Formula; System; Functional; Remark; Initial-state In 1s binding-energy shift (relative to its element's mean in the defect-free film) [eV]; Initial-state In 1s binding-energy shift (relative to the same atom without the defect) [eV]
amorphous InGaZnO4 of low density (5.24 g/cm³); "In atom (bonded to 6 O; 3.13 Å from the defect) at interstitial H (charge -1; as a hydroxyl; nearest metals Ga at 2.5 Å, Zn at 2.5 Å, In at 2.7 Å, Zn at 3.0 Å and In at 3.1 Å)"; DFT-r2SCAN; "not checked against measurements; a learned potential made the glass; it may ionize in a larger cell; metals trap two of the electrons, and in HSE06 such forms are almost never as stable as charge +1; includes a lasting rearrangement of the glass; without the cell's charged background, about 0.2 eV higher per unit of positive charge; with the core hole its sign may differ"; -0.70; -0.40
amorphous mixed oxide of indium, gallium and zinc in the atomic proportions 10:1:1; "In atom (bonded to 6 O; to 5 O without the defect; 2.94 Å from the defect) at an O vacancy holding two H (charge +2; as one H on metal and a hydroxyl; the missing O was bonded to 3 In and 1 Zn; nearest metals In at 1.9 Å, In at 2.3 Å, Zn at 2.6 Å, In at 2.8 Å and In at 3.4 Å)"; DFT-r2SCAN; "not checked against measurements; a learned potential made the glass; without the cell's charged background, about 0.2 eV higher per unit of positive charge; with the core hole its sign may differ"; 0.46; 0.15
amorphous mixed oxide of indium, gallium and zinc in the atomic proportions 4:2:3; "In atom (bonded to 5 O; 3.15 Å from the defect) at an O vacancy holding one H (charge +1; as H on metal; the missing O was bonded to 2 In and 1 Ga; nearest metals Ga at 1.6 Å, In at 2.1 Å, In at 2.9 Å, In at 3.1 Å and Ga at 3.2 Å)"; DFT-r2SCAN; "not checked against measurements; a learned potential made the glass; without the cell's charged background, about 0.2 eV higher per unit of positive charge; with the core hole its sign may differ"; -0.10; -0.27
In2O3 in the amorphous phase; "In atom (bonded to 5 O and 1 H; to 5 O without the defect; 2.26 Å from the defect) at interstitial H (charge -1; as H on metal; nearest metals In at 1.8 Å, In at 2.3 Å, In at 2.5 Å, In at 2.5 Å and In at 3.2 Å)"; DFT-r2SCAN; "not checked against measurements; a learned potential made the glass; usually not the lowest form at this charge; without the cell's charged background, about 0.2 eV higher per unit of positive charge; with the core hole its sign may differ"; 0.17; 0.35
amorphous indium-zinc oxide (1:1 In:Zn); "In atom (bonded to 5 O; 3.80 Å from the defect) at an O vacancy (charge +2; the missing O was bonded to 1 In and 3 Zn; nearest metals Zn at 2.3 Å, Zn at 2.3 Å, Zn at 2.5 Å, In at 2.5 Å and Zn at 3.0 Å)"; DFT-r2SCAN; "not checked against measurements; a learned potential made the glass; without the cell's charged background, about 0.2 eV higher per unit of positive charge; with the core hole its sign may differ"; -0.02; 0.32
amorphous indium-gallium oxide (2:1 In:Ga); "In atom (bonded to 4 O; 3.78 Å from the defect) at interstitial H (charge -1; as H on metal; nearest metals Ga at 1.8 Å, In at 1.8 Å, In at 2.9 Å, Ga at 3.0 Å and Ga at 3.3 Å)"; DFT-r2SCAN; "not checked against measurements; a learned potential made the glass; usually not the lowest form at this charge; without the cell's charged background, about 0.2 eV higher per unit of positive charge; with the core hole its sign may differ"; 0.33; 0.25
amorphous indium-gallium oxide (3:1 In:Ga); "In atom (bonded to 6 O; to 5 O without the defect; 3.87 Å from the defect) at an O vacancy (charge 0; the missing O was bonded to 3 In and 1 Ga; nearest metals In at 1.9 Å, In at 2.2 Å, In at 2.5 Å, Ga at 3.1 Å and Ga at 3.5 Å)"; DFT-r2SCAN; "not checked against measurements; a learned potential made the glass; it may ionize in a larger cell; includes a lasting rearrangement of the glass; with the core hole its sign may differ"; -0.20; -0.11
amorphous mixed oxide of indium, gallium and zinc in the atomic proportions 5:1:3; "In atom (bonded to 6 O; to 5 O without the defect; 3.36 Å from the defect) at an O vacancy holding two H (charge 0; as two H on metals; the missing O was bonded to 3 In and 1 Ga; nearest metals Ga at 1.9 Å, In at 2.3 Å, In at 2.3 Å, In at 2.4 Å and In at 3.5 Å)"; DFT-r2SCAN; "not checked against measurements; a learned potential made the glass; with the core hole its sign may differ"; -0.49; -0.41